Simulation summary

tetragonal NaBa₄Bi₃O (I4/mcm, tetragonal) by LDA (VWN) => theoretical minimum direct band gap 0.652 eV
InHF2 (P4/mmm), -2.4% biaxial strain in the (001) plane by GW (G₀W₀@PBE) => theoretical band-gap energy 3.77 eV
Ta6HfC7 (Immm) by DFT (PBEsol) => average volume per atom 11.1 Å³/atom
tetragonal Au₃In₄ (I4/mmm, tetragonal) by DFT (PBEsol) => average volume per atom 20.9 Å³/atom
Sn2GeSi (C2/m) by vdW-DF-cx (remark: doubtful) => DOS near E_F (about ±0.2 eV) 0.063 states/eV per atom
orthorhombic CrTiZrN₃ (Imm2, orthorhombic), biaxially strained by +1% in the (001) plane by MACE-MPA-0 (machine-learned potential) => average volume per atom 10.3 Å³/atom
Pd (Fm-3m) by DFT (PBE) => DOS near E_F (about ±0.2 eV) 2.264 states/eV per atom, Fermi-surface average of v_F 2.770 10⁵ m/s, modulus of rigidity (Hill average) 46.51 GPa, VRH-averaged elastic modulus E 127.8 GPa, second-order elastic constant C11 202.6 GPa, second-order elastic constant C12 151.6 GPa; vs experiment: shear modulus 43.6 GPa (fcc), Young's modulus 123 GPa (fcc), C11 222.13 GPa (single crystal, 293 K, ultrasonic), C12 176 GPa (fcc, 298 K)
tetragonal NaLiBi₂Se₄ (P4mm, tetragonal) by PBEsol+D3 (remark: doubtful: it includes the strain energy of another functional's geometry) => formation energy per atom -0.69 eV/atom
tetragonal MnFe₄ (I4/mmm, tetragonal), biaxially strained by +2% in the (001) plane by DFT (PBEsol) (remark: doubtful) => magnetic moment 1.42 Bohr magnetons per atom
trigonal Ba₂TiVS₆ (P3̄m1, trigonal), biaxially strained by +1.5% in the (112̄0) plane by DFT-LDA => average volume per atom 21.0 Å³/atom
MnNi3 (P4/mmm) by DFT (PBEsol) => formation energy per atom 0.04 eV/atom
half-Heusler MgAuSn (F4̄3m, cubic) by PBE+D3(BJ) => bulk modulus B_0 74 GPa